Computed values

| formula | symmetry | system | functional | remark | result |
|---|---|---|---|---|---|
| LaPd₃S₄ | #223 | neutral S-on-Pd antisite defect, 32-atom cell | r2SCAN | - | avg. 1NN radial relaxation around the defect (+ outward, − inward) 0.032 angstrom; maximum change in position of a host atom 0.051 angstrom |
| CsK₂Br₃ | #164 | neutral Cs-on-K antisite defect, 24-atom cell | r2SCAN | - | avg. 1NN radial relaxation around the defect (+ outward, − inward) 0.162 angstrom; maximum change in position of a host atom 0.174 angstrom |
| Sc₅Rh₂Au | #69 | neutral Sc-on-Rh antisite defect, 32-atom cell | r2SCAN | - | avg. 1NN radial relaxation around the defect (+ outward, − inward) 0.149 angstrom; maximum change in position of a host atom 0.279 angstrom |
| Li₂NiO₆I | #146 | neutral Ni vacancy, 40-atom cell | r2SCAN | - | avg. 1NN radial relaxation around the defect (+ outward, − inward) 0.034 angstrom; maximum change in position of a host atom 0.374 angstrom |
| Ca5Zn2Sb | Fmmm | neutral Zn vacancy (site 1 of 2), 32-atom cell | r2SCAN | - | avg. 1NN radial relaxation around the defect (+ outward, − inward) 0.022 angstrom; maximum change in position of a host atom 0.078 angstrom |
| Pt₅NiGe₃ | #8 | neutral Ge-on-Pt antisite defect (site 3 of 3), 27-atom cell | r2SCAN | - | avg. 1NN radial relaxation around the defect (+ outward, − inward) 0.379 angstrom |
| Au₃Ag₅In₄ | #156 | neutral In-on-Ag antisite defect (next to 12 Ag), 48-atom cell | r2SCAN | - | avg. 1NN radial relaxation around the defect (+ outward, − inward) 0.022 angstrom; maximum change in position of a host atom 0.049 angstrom |
| KBiSSe | #160 | neutral Se-on-S antisite defect, 28-atom cell | HSE06 | - | avg. 1NN radial relaxation around the defect (+ outward, − inward) 0.059 angstrom; maximum change in position of a host atom 0.081 angstrom |
| Mg₃Pd | #185 | neutral Pd-on-Mg antisite defect (site 4 of 4), 24-atom cell | r2SCAN | - | avg. 1NN radial relaxation around the defect (+ outward, − inward) -0.088 angstrom; maximum change in position of a host atom 0.445 angstrom |
| ScNiSi₃ | #65 | neutral Si vacancy (site 3 of 3), 50-atom cell | r2SCAN | - | avg. 1NN radial relaxation around the defect (+ outward, − inward) -0.141 angstrom; maximum change in position of a host atom 0.188 angstrom |
| Y3Sc2GaN6 | Cm | neutral Sc-on-Y antisite (site 2 of 3), 36-atom cell | r2SCAN | - | avg. 1NN radial relaxation around the defect (+ outward, − inward) -0.061 angstrom; maximum change in position of a host atom 0.117 angstrom |
| Mg₂CdZn₂Se₅ | #1 | neutral Mg vacancy (site 2 of 2), 30-atom cell | PBEsol | - | avg. 1NN radial relaxation around the defect (+ outward, − inward) -0.166 angstrom; maximum change in position of a host atom 0.193 angstrom |
| Al₆P₃AsSb₂ | #6 | neutral Sb vacancy (site 2 of 2), 24-atom cell | r2SCAN | - | avg. 1NN radial relaxation around the defect (+ outward, − inward) -0.291 angstrom; maximum change in position of a host atom 0.465 angstrom |
| Ga₃NAs₂ | #25 | neutral N vacancy, 24-atom cell | r2SCAN | - | avg. 1NN radial relaxation around the defect (+ outward, − inward) 0.063 angstrom; maximum change in position of a host atom 0.645 angstrom |
| In₂Al₄P₅As | #156 | neutral P vacancy (site 5 of 5), 48-atom cell | r2SCAN | - | avg. 1NN radial relaxation around the defect (+ outward, − inward) -0.149 angstrom; maximum change in position of a host atom 0.326 angstrom |
| HfCu₈In₃ | #156 | neutral Hf-on-Cu antisite defect (site 4 of 4), 36-atom cell | r2SCAN | - | avg. 1NN radial relaxation around the defect (+ outward, − inward) 0.077 angstrom; maximum change in position of a host atom 0.145 angstrom |
| InGa3Al3N7 | R3m | neutral Ga-on-Al antisite (site 3 of 3), 42-atom cell | r2SCAN | - | avg. 1NN radial relaxation around the defect (+ outward, − inward) 0.051 angstrom; maximum change in position of a host atom 0.051 angstrom |
| Ga2AlAs3 | I-4m2 | neutral Ga vacancy, 30-atom cell | r2SCAN | - | avg. 1NN radial relaxation around the defect (+ outward, − inward) -0.102 angstrom; maximum change in position of a host atom 0.103 angstrom |
| BaFeCoP₂ | #119 | neutral Co vacancy, 25-atom cell | r2SCAN | - | avg. 1NN radial relaxation around the defect (+ outward, − inward) -0.130 angstrom; maximum change in position of a host atom 0.148 angstrom |
| RhCo₆Pt | #123 | neutral Pt vacancy, 32-atom cell | r2SCAN | - | avg. 1NN radial relaxation around the defect (+ outward, − inward) -0.077 angstrom; maximum change in position of a host atom 0.113 angstrom |
| CaSO₄ | #181 | neutral S vacancy, 54-atom cell | HSE06 | doubtful: the result may have an error that comes from the set-up or the analysis | avg. 1NN radial relaxation around the defect (+ outward, − inward) -0.157 angstrom |
| Mg4La2IrCu | Amm2 | neutral Mg vacancy (next to 1 Cu, 2 Ir, 5 La and 4 Mg), 24-atom cell | r2SCAN | - | avg. 1NN radial relaxation around the defect (+ outward, − inward) -0.002 angstrom; maximum change in position of a host atom 0.156 angstrom |
| Ti₃Ru₈Al₅ | #107 | neutral Al vacancy (site 5 of 5), 32-atom cell | r2SCAN | - | avg. 1NN radial relaxation around the defect (+ outward, − inward) -0.051 angstrom; maximum change in position of a host atom 0.093 angstrom |
| Nb3Mo3PtAl | R3 | neutral Mo-on-Nb antisite, 32-atom cell | r2SCAN | - | avg. 1NN radial relaxation around the defect (+ outward, − inward) -0.018 angstrom; maximum change in position of a host atom 0.046 angstrom |